DFT results

[r2SCAN meta-GGA] ZrTi7N8 (Cmmm, orthorhombic): lattice constant a = 6.059 Å, lattice constant b = 8.567 Å, lattice constant c = 6.063 Å
[r2SCAN meta-GGA] Pd2Sn4Sb (R-3m): lattice constant a = 4.528 Å, lattice constant c = 28.55 Å, density = 7.955 g/cm³, mean distance to the nearest neighbour = 2.814 Å, shortest distance between two atoms = 2.755 Å
[r2SCAN meta-GGA] Ca2Ti3O8 (C2/m, monoclinic), Sc_Ca, sublattice concentration 1/8: lattice constant a = 11.02 Å, lattice constant b = 6.056 Å, lattice constant c = 5.044 Å, mean distance from the doped site to its 6 nearest neighbours = 2.182 Å, change in volume per atom = -1.363 %
[r2SCAN meta-GGA] Ni5Cu3In4 (P3m1, trigonal), Cd_In (next to 3 Cu, 3 In and 8 Ni), sublattice concentration 1/12: lattice constant a = 4.253 Å, lattice constant c = 10.60 Å, mean distance from the doped site to its 14 nearest neighbours = 2.806 Å, change in volume per atom = -0.156 %
[r2SCAN meta-GGA] anti-rutile dititanium nitride: lattice constant a = 4.936 Å, lattice constant c = 3.023 Å; vs observed: a = 4.945, c = 3.034 Å (rutile)
[r2SCAN meta-GGA] Mn4Co3 (R-3): lattice constant a = 10.76 Å, lattice constant c = 5.007 Å
[r2SCAN meta-GGA] Sc5CuS8 (F-43m, cubic): lattice constant a = 10.58 Å
[r2SCAN meta-GGA] delta-molybdenum mononitride (P63mc, hexagonal), Sc_Mo (site 1 of 2), sublattice concentration 1/16: lattice constant a = 5.761 Å, lattice constant c = 5.628 Å, change in volume per atom = 0.647 %
[r2SCAN meta-GGA] AuAg5Zn6 (Cmmm), Al substituting for Zn (next to 6 Ag and 2 Au), 1 in 18 (remark: doubtful: the k-mesh, or the interpolation on it, may be too coarse): lattice constant a = 4.349 Å, lattice constant b = 13.07 Å, lattice constant c = 6.563 Å
[r2SCAN meta-GGA] Ca3SiO (Imma), In substituting for Ca (11-fold site), 1 in 18: lattice constant a = 6.607 Å, lattice constant b = 9.448 Å, lattice constant c = 6.665 Å, mean distance from the doped site to its 2 nearest neighbours = 2.544 Å, change in volume per atom = 0.285 %
[r2SCAN meta-GGA] Sn2Si5CGe6 (P1, triclinic): lattice constant a = 5.548 Å, lattice constant b = 6.727 Å, lattice constant c = 8.770 Å
[r²SCAN+D3(BJ)] W2S3Se (P3m1, trigonal): lattice constant a = 3.200 Å, lattice constant c = 12.56 Å
[r2SCAN meta-GGA] GaAl3N3As (Pm, monoclinic): lattice constant a = 5.365 Å, lattice constant b = 3.323 Å, lattice constant c = 5.896 Å, density = 4.229 g/cm³, mean distance to the nearest neighbour = 1.963 Å, mean distance from As to its 4 nearest neighbours = 2.308 Å
[r2SCAN meta-GGA] mitrofanovite Pt3Te4 (R-3m, rhombohedral), Sc_Pt (next to 3 Pt and 3 Te), sublattice concentration 1/12: lattice constant a = 4.032 Å, lattice constant c = 37.02 Å, mean distance from the doped site to its 6 nearest neighbours = 2.805 Å, change in volume per atom = 1.321 %
[r2SCAN meta-GGA] ScZn3AlO6 (R3m, rhombohedral): lattice constant a = 3.216 Å, lattice constant c = 41.13 Å
[r2SCAN meta-GGA] Sc5Hf3N8 (R-3m, rhombohedral), As_N (next to 3 Hf and 3 Sc), sublattice concentration 1/16: lattice constant a = 6.466 Å, lattice constant c = 15.84 Å, mean distance from the doped site to its 6 nearest neighbours = 2.439 Å, change in volume per atom = 4.522 %
[r2SCAN meta-GGA] InBSb2 (P3m1, trigonal): lattice constant a = 4.110 Å, lattice constant c = 7.122 Å, density = 5.883 g/cm³, mean distance to the nearest neighbour = 2.446 Å, mean distance from B to its 4 nearest neighbours = 2.426 Å
[r2SCAN meta-GGA] Cd6ZnS7 (F222, orthorhombic), Hg_Cd (site 1 of 3), sublattice concentration 1/12: lattice constant a = 5.789 Å, lattice constant b = 5.791 Å, lattice constant c = 40.96 Å, mean distance from the doped site to its 4 nearest neighbours = 2.562 Å, change in volume per atom = 0.180 %
[r2SCAN meta-GGA] Pd8CuGe2 (Immm, orthorhombic): lattice constant a = 4.037 Å, lattice constant b = 6.983 Å, lattice constant c = 11.57 Å, density = 10.80 g/cm³, mean distance to the nearest neighbour = 2.583 Å, shortest distance between two atoms = 2.574 Å
[r2SCAN meta-GGA] SrAuCuGe2 (I-4m2, tetragonal), Al_Ge, sublattice concentration 1/10: lattice constant a = 4.379 Å, lattice constant c = 10.42 Å, mean distance from the doped site to its 5 nearest neighbours = 2.527 Å, change in volume per atom = 0.000 %
[r2SCAN meta-GGA] AuIn3SnSb (Pmm2, orthorhombic): lattice constant a = 4.704 Å, lattice constant b = 4.781 Å
[r2SCAN meta-GGA] Pt2Au13 (P-1): lattice constant a = 5.033 Å, lattice constant b = 7.090 Å, lattice constant c = 7.631 Å
[r2SCAN meta-GGA] Ru2CoAl3 (P-3m1, trigonal), Ag_Ru, sublattice concentration 1/12: lattice constant a = 4.160 Å, lattice constant c = 5.114 Å, mean distance from the doped site to its 8 nearest neighbours = 2.662 Å, change in volume per atom = 0.822 %
[HSE06 hybrid DFT] rutile SnO2 (P42/mnm), Se substituting for O, 1 in 16: lattice constant a = 4.867 Å, lattice constant c = 3.231 Å, mean distance from the doped site to its 3 nearest neighbours = 2.448 Å, change in volume per atom = 6.053 %
[r²SCAN+D3(BJ)] SbS2 (C2/m, monoclinic), Sn_Sb (site 2 of 2), sublattice concentration 1/12: lattice constant a = 15.35 Å, lattice constant b = 3.901 Å, lattice constant c = 11.60 Å, mean distance from the doped site to its 5 nearest neighbours = 2.706 Å, change in volume per atom = -0.562 %
[r2SCAN meta-GGA] SnGe5Se3Te3 (Cm), Bi substituting for Se (next to 6 Ge), 1 in 9: lattice constant a = 14.97 Å, lattice constant b = 4.112 Å, lattice constant c = 12.15 Å, mean distance from the doped site to its 6 nearest neighbours = 3.008 Å, change in volume per atom = 0.497 %
[r2SCAN meta-GGA] BeZnS2 (P-4m2, tetragonal), P_S, sublattice concentration 1/16: lattice constant a = 3.597 Å, lattice constant c = 5.237 Å, mean distance from the doped site to its 4 nearest neighbours = 2.247 Å, change in volume per atom = 0.281 %
[r2SCAN meta-GGA] Rb2NiBr4Cl2 (I4/mmm, tetragonal): lattice constant a = 7.151 Å, lattice constant c = 10.33 Å, density = 3.900 g/cm³, mean distance to the nearest neighbour = 2.611 Å, shortest distance between two atoms = 2.231 Å
[DFT (PBEsol)] LiEuPSe4 (Ama2, orthorhombic), As_P, 25% As doping: lattice constant a = 9.671 Å, lattice constant b = 9.731 Å, lattice constant c = 7.248 Å, change in volume per atom = 0.765 %
[r2SCAN meta-GGA] YNb2Pd9 (P4/mmm), W substituting for Nb, 1 in 8: lattice constant a = 3.981 Å, lattice constant c = 12.02 Å, mean distance from the doped site to its 12 nearest neighbours = 2.772 Å, change in volume per atom = -0.195 %
[r2SCAN meta-GGA] Nb4VGe3 (I4/mcm, tetragonal): lattice constant a = 10.11 Å, lattice constant c = 5.014 Å, density = 8.309 g/cm³, mean distance to the nearest neighbour = 2.611 Å, shortest distance between two atoms = 2.507 Å
[r2SCAN meta-GGA] Hf3Zr3IrSb2 (P31m): lattice constant a = 7.818 Å, lattice constant c = 3.657 Å